## α-cristobalite SiO2(101) surface with 4.9 single silanol groups per nm², C atom (in C3H7ClSi; bonded to 2 H and 2 C) of the adsorbed product of the step O-Si(nPr)Cl2* + H → O-Si(nPr)Cl* + HCl (earlier: Si(nPr)Cl3 binds at O-H and loses Cl as HCl), coverage 0.61 per nm²
r2SCAN on r2SCAN+rVV10 geometries results
remark: the product may have lower forms
initial-state Bader charge of C (no core hole): 0.07 e
q_Bader(C) with the core hole (hole charge included): -1.05 e
number of electrons gained by the adsorbate on core-hole formation from Bader analysis, which overestimates the charge transfer: 0.07

## clean (0001)-oriented α-Al2O3 surface, C atom (bonded to 2 H and 2 C) of intact adsorbed EtCOOH, coverage 0.73 per nm²
r2SCAN on r2SCAN+rVV10 geometries results
remark: at best metastable, as a reacted form is lower
initial-state Bader charge of C (no core hole): 0.03 e
q_Bader(C) with the core hole (hole charge included): -1.08 e
number of electrons gained by the adsorbate on core-hole formation from Bader analysis, which overestimates the charge transfer: 0.09

## InSb (space group F-43m, No. 216), substitutional C on the Sb site at the (111) intrinsic stacking fault, charge -1
r2SCAN (VASP) results
Bader charge of C at the site nearest the fault plane: -1.1 e
d_min(C–In) at the site closest to the fault plane: 2.281 angstrom
off-center displacement of C at the site closest to the fault plane: 0.02 angstrom
net atomic charge of C from Bader analysis, far from the fault: -1.1 e
smallest carbon–indium separation well away from the fault: 2.282 angstrom
C off-site displacement (far from the fault plane): 0.00 angstrom

## pristine ruthenium (0001) substrate, C atom (in C9H10O3Ru; bonded to 3 C, and to Ru of the surface) of reacted tricarbonyl(2,3-dimethylbutadiene)ruthenium (split into C8H10O2Ru (on Ru) and CO (on Ru)), coverage 0.99 per nm²
r2SCAN on r2SCAN+rVV10 geometries results
remark: other products may be lower
initial-state Bader charge of C (no core hole): -0.07 e
q_Bader(C) with the core hole (hole charge included): -1.08 e
number of electrons gained by the adsorbate on core-hole formation from Bader analysis, which overestimates the charge transfer: 0.92

## clean (110) surface of RuAl, C atom (in C10H9Ru; bonded to 2 C and Ru, and to Ru of the surface) of reacted RuCp2 (split into C10H9Ru (on Al and Ru) and H (on Ru)), coverage 1.00 per nm²
r2SCAN on r2SCAN+rVV10 geometries results
remark: other products may be lower
initial-state Bader charge of C (no core hole): -0.29 e
q_Bader(C) with the core hole (hole charge included): -1.11 e
number of electrons gained by the adsorbate on core-hole formation from Bader analysis, which overestimates the charge transfer: 0.90

## pristine molybdenum (110) substrate, C atom (in C2H5N; bonded to 2 H and N, and to 3 Mo of the surface) of the adsorbed product of the step NMe2* → MeN=CH2* + H* (earlier: NMe2 is adsorbed alone), coverage 0.89 per nm²
r2SCAN on r2SCAN+rVV10 geometries results
remark: the product may have lower forms
initial-state Bader charge of C (no core hole): -0.10 e
q_Bader(C) with the core hole (hole charge included): -0.88 e
number of electrons gained by the adsorbate on core-hole formation from Bader analysis, which overestimates the charge transfer: 0.69

## NH2/H-terminated Si(100)-(2×1) (one of each per dimer, all NH2 on the same side of the dimer row), C atom (in C5H8O2; bonded to O and 2 C, and to Si of the surface) of reacted acetylacetone (enol) (inserted into a surface Si-Si bond), coverage 0.85 per nm²
r2SCAN on r2SCAN+rVV10 geometries results
remark: other products may be lower
initial-state Bader charge of C (no core hole): -0.09 e
q_Bader(C) with the core hole (hole charge included): -0.80 e
number of electrons gained by the adsorbate on core-hole formation from Bader analysis, which overestimates the charge transfer: 0.35

## gaseous bis(ethylcyclopentadienyl)magnesium (Mg(EtCp)2), C atom (bonded to H, 2 C and Mg; C-C 1.42 Å, C-Mg 2.32 Å; one of 4 alike), isolated molecule
r2SCAN on r2SCAN+rVV10 geometries results
initial-state Bader charge of C (no core hole): -0.20 e
q_Bader(C) with the core hole (hole charge included): -1.30 e

## OH-covered 4H-SiC (0001) face (one OH per topmost silicon atom), C atom (in C8H26N4Zr; bonded to 3 H and N; one of 8 alike) of reacted Zr(NMe2)4 (turned into C8H26N4Zr (with H2 from the slab, on O)), coverage 1.02 per nm²
r2SCAN on r2SCAN+rVV10 geometries results
remark: an idealized termination; other products may be lower
initial-state Bader charge of C (no core hole): 0.34 e
q_Bader(C) with the core hole (hole charge included): -0.80 e
number of electrons gained by the adsorbate on core-hole formation from Bader analysis, which overestimates the charge transfer: 0.10
CLS_max − CLS_min for C 1s over like atoms (initial state): 0.34 eV

## bare Pnma-NiSi(010) (shortest cell edge along b), C atom (bonded to 2 O, and to Si of the surface) of intact adsorbed CO2, coverage 0.89 per nm²
r2SCAN on r2SCAN+rVV10 geometries results
remark: the thin slab distorts; the surface is metastable, as it has a lower form
initial-state Bader charge of C (no core hole): 1.03 e
q_Bader(C) with the core hole (hole charge included): 0.19 e
number of electrons gained by the adsorbate on core-hole formation from Bader analysis, which overestimates the charge transfer: 0.80

## OH-terminated amorphous InGaZnO4 (6.9 OH nm⁻²), C atom (in C4H10Al; bonded to 3 H and C; C-C 1.53 Å) of reacted AlEt3 (split into C4H10Al (on O) and C2H5 (on Ga)), coverage 0.86 per nm²
r2SCAN on r2SCAN+rVV10 geometries results
remark: one small patch, and a learned potential made the glass; the surface is metastable, as it has a lower form; other products may be lower
initial-state Bader charge of C (no core hole): 0.01 e
q_Bader(C) with the core hole (hole charge included): -1.09 e
number of electrons gained by the adsorbate on core-hole formation from Bader analysis, which overestimates the charge transfer: 0.12

## α-Ge, substitutional carbon dopant neighboring a hydrogen interstitial (C_Ge–H_i), at the measured lattice, charge -1, atom: C with 1 H at 1.10 Å and 3 Ge at 2.05 Å, part of the defect
r²SCAN results
ground-state partial charge on carbon from Bader analysis: -0.93 e